bcc Mo with interstitial C at its asymmetric 48.9° Σ51 grain boundary (1 -4 0)/(-10 -2 7), site ranked 10 of 123 from the most stable by a learned potential, 0.81 solute atoms per nm²; r2SCAN + Landauer transport (remark: this method missed its lab check on pure metals' clean boundaries; the solute changed the boundary's structure); excess specific resistance relative to the clean boundary -0.011 fΩ m²; RA product 1.01 fΩ m²; mean electron reflection probability for incidence from the (1 -4 0) grain 56.1 %; mean electron reflection probability for incidence from the (-10 -2 7) grain 53.9 %; Landauer G/A 0.5459 ×10¹⁵ S/m²
gaseous SnCl4(OMe2)⁻, doublet, in loosely held pieces, anion of: tetrachloro(dimethyl ether)tin; ωB97X-D3(BJ); shortest Sn–Cl distance 2.396 Å; d(Sn–O) 2.910 Å
reaction Co(Me-amd)2* + H* → Co(Me-amd)* + HMe-amd* on Al/Co-terminated CoAl(110), HMe-amd: N,N'-dimethylacetamidine, Me-amd: N,N'-dimethylacetamidinate; RPBE//rev-vdW-DF2 (remark: this method puts whole depositions too far uphill); energy of reaction with all species adsorbed separately 0.13 eV
SiH2Cl2 adsorbed on hydroxylated hexagonal La2O3(0001), with 10.0 OH per nm², coverage 0.83 per nm², reacted: split into SiH2 (on O) and 2 × Cl (on La), 2 Si-Cl bonds opened; r2SCAN+rVV10 (remark: not checked against measurements; one of several forms of this termination; the surface is metastable, as it has a lower form; other products may be lower); reaction energy for chemisorption from the gas, with reaction at the surface (negative = exothermic) -3.37 eV
alpha-aluminum(III) oxide (#167), As substituting for Al (As(Al)), charge -3, spin 1/2, about C1 symmetry, nucleus: O with 3 Al at 1.77 to 1.84 Å, 2.35 Å from the atom with the most spin; PBEsol on HSE06 geometries (remark: this charge is never the stable one); isotropic hyperfine interaction with the oxygen-17 nucleus -93.2 MHz; ¹⁷O dipolar hyperfine coupling T (A∥ = a_iso + 2T) -15.6 MHz; ¹⁷O CQ 3.06 MHz; atomic spin population (Voronoi partitioning) 0.106 electrons
gaseous Sr(O2CH), name: (formato)strontium; r2SCAN-D4//ωB97X-D3(BJ) (remark: not checked against measurements); vertical ionization energy 5.20 eV; adiabatic ionization energy 5.08 eV; E(neutral) − E(anion) with both at the neutral equilibrium geometry 0.66 eV; electron affinity E(optimized neutral) − E(optimized anion) 0.69 eV; anion vertical electron detachment energy (VEDE) 0.76 eV
surface reaction SiCl2N(C(CH3)(NCH(CH3)2))(CH(CH3)2)(ads) → SiClN(C(CH3)(NCH(CH3)2))(CH(CH3)2)(ads) + Cl(ads) on δ-Ni2Si(100) with Ni termination (lattice parameters b < a < c); harmonic transition-state theory on r2SCAN+rVV10//rev-vdW-DF2 (remark: the same calculation in rev-vdW-DF2 missed its lab check on barriers; the barrier may be too low, as DFT didn't follow the whole path); lg(k_fwd/s⁻¹) at 200 °C 10.2; lg(k_fwd/s⁻¹) at 300 °C 10.7; lg(k_fwd/s⁻¹) at 400 °C 11.0; log₁₀(k_−1/s⁻¹), reverse step, per site with θ = 1 for each reacting adsorbate, T = 300 °C 5.4
Ru(0001), with a quarter layer of O in hcp hollows (2×2), C atom (bonded to 3 H and C) of intact adsorbed BuSH, coverage 0.99 per nm²; r2SCAN ΔSCF on r2SCAN+rVV10 geometries (remark: its lab check passed, but had no case like this); C 1s binding energy (referenced to the Fermi level, calibrated to one measured line) 284.30 eV
amorphous InGaZnO4 of low density (5.24 g/cm³), O atom (bonded to 1 In and 2 Ga; 2.97 Å from the defect) at an O vacancy (charge +2; the missing O was bonded to 2 Ga and 1 Zn; nearest metals Zn at 1.7 Å, Ga at 2.6 Å, Ga at 2.8 Å, Ga at 3.6 Å and Ga at 3.7 Å); LAK on r2SCAN geometries (remark: such values missed their lab check; a learned potential made the glass; includes a lasting rearrangement of the glass); oxygen-17 quadrupolar coupling C_Q 5.51 MHz
Pt2Al3 (#164); r2SCAN (remark: not checked against measurements); (ρ₀λ)_a, constant mean free path 14.4 ×10⁻¹⁶ Ω m²; resistivity–mean free path product for transport along c, constant-λ approximation 28.5 ×10⁻¹⁶ Ω m²; (ρ₀λ)_avg, average over transport directions, constant mean free path 17.2 ×10⁻¹⁶ Ω m²
amorphous InZnO_x (In/Zn = 1/1), In atom (bonded to 6 O; 3.89 Å from the defect) at an O vacancy (charge 0; the missing O was bonded to 1 In and 3 Zn; nearest metals In at 1.7 Å, Zn at 1.7 Å, Zn at 1.7 Å, Zn at 2.6 Å and Zn at 3.3 Å); r2SCAN (remark: such values missed their lab check, which had only other elements; a learned potential made the glass); nuclear quadrupole interaction constant C_Q(¹¹⁵In) -164 MHz; quadrupolar asymmetry 0.82
polar orthorhombic (Pca21) ZrO2 with Sr on 3.12% of the cation sites and compensating vacancies on 1.56% of the O sites, (111) film at +2% biaxial strain, one quasi-random Zr31SrO63 cell, lowest unconstrained path found for polarization reversal in 32 formula units; PBEsol (remark: not checked against measurements); polarization reversal barrier 24.3 meV per formula unit
amorphous SiO2 with 4.1 OH/nm², reaction O-H* + Ru(tmm)(CO)3 → O-Ru(CO)3(tmm·H)* (Ru(tmm)(CO)3 = tricarbonyl(trimethylenemethane)ruthenium) at a full inhibitor layer of (3-aminopropyl)triethoxysilane (bound by APTES + H* → SiC7H18NO2* + C2H6O; 1.4 per nm²), 1.45 nm² cell; ωB97M-V//r2SCAN+rVV10 (remark: not checked against measurements; one patch of a glass that a learned potential made; the slab has a lower form); ΔE_rxn (separated reactants → adsorbed products) 0.05 eV
bare cobalt(0001), MoO2Cl2 adsorbed on a full inhibitor layer of 3-hexyne (bound by hexyne → C6H9* + ½ H2; 3.4 per nm²), 1.47 nm² cell, gas at 10 Pa; transition-state theory on r2SCAN+rVV10 (remark: not checked against measurements; with estimated vibrations); log10 θeq of the intact molecule at 400 °C, neglecting reactions -7.7
a free-standing (010) film of 4 cation layers cut from polar orthorhombic (Pca21) ZrO2, polar axis c, bare; r2SCAN+rVV10 (remark: not checked against measurements; the k-mesh can miss a band edge); two-surface average ionization energy (IE) 7.39 eV; χ (mean of both faces) 3.28 eV; computed band gap Eg (counting any surface states) 4.11 eV
SiO2 film on the Si(001) substrate in model 3, O atom (bonded to 2 Si at 1.65 Å with an angle of 129°; 2.7 Å from the defect's centre; 1.0 Å into the Si from the interface) at a Si dangling bond (backed by three Si, a centre of the Pb family) with added OH (charge 0; 0.3 Å into the Si from the interface) in a stack; r2SCAN ΔSCF on HSE06 geometries (remark: atoms' shifts narrowly missed their lab check; one small model of the interface; includes a wider rearrangement of the stack; atoms move off their sites); ΔEB(O 1s) relative to the same atom in the defect-free system 0.45 eV
hydroxylated monoclinic HfO2(-111), with 2.3 terminal OH and 2.3 bridging OH per nm², N atom (bonded to 2 C and Si; one of 2 alike) of intact adsorbed SiH(NMe2)3, coverage 0.76 per nm²; r2SCAN ΔSCF on r2SCAN+rVV10 geometries (remark: not checked against measurements); N 1s core-level shift (CLS) referenced to N with 2 C and one Si as bonded neighbors in the free tris(dimethylamino)silane (3DMAS) molecule 0.06 eV; initial-state contribution to ΔEB(N 1s), referenced to the N site with one Si and 2 C neighbors in HSi[N(CH3)2]3(g) 1.00 eV; final-state (screening) part of the N 1s shift (relative to N bonded to 2 C and Si in gaseous SiH(NMe2)3) -0.94 eV
4H-carborundum, C interstitial (C(i)), 4H polytype, charge -1, spin 1/2, about Cs symmetry, nucleus: Si with 4 C at 1.78 to 1.90 Å, 2.53 Å from the atom with the most spin, mean of 2 alike; r2SCAN on HSE06 geometries; atomic spin population (Voronoi partitioning) 0.034 electrons
monoclinic gallium sesquioxide, C substituting for O (C(O)), charge +1, spin 1/2, on the O site with 3 Ga at a mean 1.87 Å, about Cs symmetry, nucleus: Ga with 5 O at 1.91 to 2.10 Å and 1 C at 2.27 Å, 2.27 Å from the atom with the most spin; r2SCAN on HSE06 geometries (remark: this charge is never the stable one); atomic spin population (Voronoi partitioning) 0.070 electrons
isolated Bi atom on free-standing monolayer 1H-MoS2 with one ring bounded by three vacant S columns, where it lands; r2SCAN+rVV10; Bader effective charge of Bi, positive for electron loss 0.07 e; μ_Bi (Hirshfeld) 0.05 μ_B; total spin magnetic moment 1 μ_B; shortest Bi-Mo distance 2.79 Å
gas-phase dissociative electron attachment e⁻ + AlEt3 → AlEt2 + C2H5⁻; CCSD(T)//ωB97X-D3(BJ) (remark: not checked against measurements); thermodynamic energy threshold E_thr at 0 K 3.51 eV
Si40C44H60 model of a-SiC:H at 42 at% H, reaction Si-H + H2 → Si-H + H2 of one molecule with one Si-H bond, mean over 3 typical bonds; r2SCAN on r2SCAN+rVV10 geometries (remark: the same calculation in r2SCAN+rVV10 missed its lab check on reaction energies; the glass is a bond-switching model; an exchange, so it measures only a rearrangement of the glass); reaction energy (relative to the gas-phase molecule and pristine glass, by-product in the gas phase, negative if exothermic) 0.00 eV
Ta(CH3)3Cl* decomposition to Ta(CH3)2Cl* and CH3* over the N-terminated (10-11) facet of epsilon-TaN; harmonic transition-state theory on RPBE//rev-vdW-DF2; lg(k_fwd/s⁻¹) at 200 °C 5.6; lg(k_fwd/s⁻¹) at 300 °C 6.9; lg(k_fwd/s⁻¹) at 400 °C 7.8; log₁₀(k_−1/s⁻¹), reverse step, per site with θ = 1 for each reacting adsorbate, T = 300 °C 2.1
Si(100)-(2×1), with one OH and one H on each dimer, and every OH on the same side of the row, Hf atom (in Cl3Hf; bonded to 3 Cl, and to 2 O of the surface) of the adsorbed product of the step O-H* + HfCl4 → O-HfCl3* + HCl, coverage 0.85 per nm²; r2SCAN ΔSCF on r2SCAN+rVV10 geometries (remark: not checked against measurements; the product may have lower forms; less sure, as electrons probably drifted into a level that the hole pulls down; less sure for a transition metal in a compound); EB(Hf 4f7/2) − EB(Hf 4f7/2 of Hf bonded to 4 Cl in gas-phase HfCl4) -2.68 eV; Hf 4f7/2 BE shift due to final-state effects, referenced to Hf with 4 bonded Cl neighbors in HfCl4 vapor -1.41 eV
Al2O3 on Al0.25Ga0.75N(0001), O atom (bonded to 3 Al at 1.76 to 1.93 Å; 4.4 Å from the defect's centre; 1.4 Å into the amorphous Al2O3 from the interface at the N face (000-1) of Al0.25Ga0.75N) at an O vacancy (charge +2; 1.1 Å into the amorphous Al2O3 from the interface at the N face (000-1) of Al0.25Ga0.75N) in a stack; PBEsol ΔSCF on HSE06 geometries (remark: atoms' shifts narrowly missed their lab check; one small model of the interface; the glass has partly ordered; includes a wider rearrangement of the stack; not converged with the cell's size); EB − ⟨EB⟩ for O 1s (average taken inside the amorphous Al2O3 without the defect) 0.28 eV; initial-state component of the O 1s binding-energy shift, referenced to the average peak position inside the pristine a-Al2O3 0.39 eV
the aqueous cleavage of the B-O bond of B(OH)2-OSi(OH)3 (a cluster model of borosilicate glass) by HF with acetic acid, 3 further explicit waters, etchant at 1 mol/L, its parts already together, associative path; ωB97M-V/SMD//B3LYP-D4 (remark: this method missed its lab check); G_rel of the 4th TS (B–O bond-breaking step, 25 °C, separated reactants as reference) 33.3 kJ mol⁻¹; ΔGPC relative to isolated reactants (T = 25 °C) 15.1 kJ mol⁻¹
MoO2Cl2/AlN(10-10) adsorption system with a bare substrate, coverage 1.08 per nm², reacted: split into MoO2Cl (on Al and N) and Cl (on Al), 1 Mo-Cl bond opened; r2SCAN+rVV10 (remark: not checked against measurements; other products may be lower); reaction energy for chemisorption from the gas, with reaction at the surface (negative = exothermic) -4.87 eV
β-Si3N4(0001) with 6.0 NH2 and 6.0 NH per nm², reaction N-SiH2I* + NH3 → N-SiH2(NH2)* + HI (co-reactant's ligand exchange; following N-H* + SiH2I2 → N-SiH2I* + HI; the grafted Si is bonded to one NH of the surface), 1.50 nm² cell; ωB97M-V//r2SCAN+rVV10 with a CCSD(T) cluster correction (remark: not checked against measurements); ΔE_ads before reaction (negative if bound) -0.29 eV; overall reaction energy, from separated reactants to separated products 0.44 eV; E_rxn with the gaseous product still adsorbed, relative to the separated reactants -0.41 eV; product desorption energy 0.85 eV
orthorhombic cupric selenide, r2SCAN structure, axes a < b < c; HSE06; Fermi velocity averaged over the Fermi surface 6.16 ×10⁵ m/s
a 4-atom Co cluster on Ir(111), lowest flat-lying form; r2SCAN+rVV10; d_min(Co-Co) in the cluster 2.49 Å; d_min to surface Ir 2.45 Å; Bader charge transfer from the cluster to the support (positive when the cluster loses electrons) 1.25 e; μ_spin(cluster), Hirshfeld 8.6 μ_B; energy to detach the cluster from the support with its shape held frozen (positive if bound) 10.58 eV
amorphous GaZnO_x (Ga/Zn = 2/1), O atom (bonded to 1 Ga and 2 Zn; 2.35 Å from the defect) at interstitial H (charge -1; as a hydroxyl; nearest metals Ga at 2.5 Å, Ga at 2.5 Å, Zn at 2.6 Å, Zn at 2.7 Å and Ga at 3.1 Å); r2SCAN (remark: not checked against measurements; a learned potential made the glass; metals trap two of the electrons, and in HSE06 such forms are almost never as stable as charge +1; includes a lasting rearrangement of the glass; without the cell's charged background, about 0.2 eV higher per unit of positive charge; with the core hole its sign may differ); initial-state O 1s binding energy relative to the average for oxygen in the defect-free film -0.29 eV; ΔEB(O 1s, initial state) with respect to the same site in the defect-free cell 0.16 eV
initially bare NiAl(110), after adsorbing 13.0 S per nm², 0.92 nm² cell; r2SCAN+rVV10 (remark: a rebuilt layer, which a real surface needn't reach; from a provisional projection); mean ICOHP in the starting surface of the nickel–aluminum back bonds that remain intact, surface Ni subsequently bonded to 2 added S -1.52 eV; ICOHP_avg,after of retained Ni–Al back bonds for surface Ni coordinated by 2 added S -1.35 eV